DFT results

| Compound | Case | Method | Remark | ω<sub>max</sub> of the defect (harmonic, host fixed) [cm-1] | QTAIM charge of that Cl atom [e] |
|---|---|---|---|---|---|
| single Cl-for-O substitution in a low-density model of amorphous InGaZnO<sub>4</sub> at 4.75 g/cm³ | charge -1, as a chloride ion, with two electrons trapped near it, with Cl bonded to Zn at 2.31 Å, Ga at 2.66 Å | r2SCAN meta-GGA | a learned potential made the glass; in a larger cell the conduction band may take its electrons | 226 | -0.66 |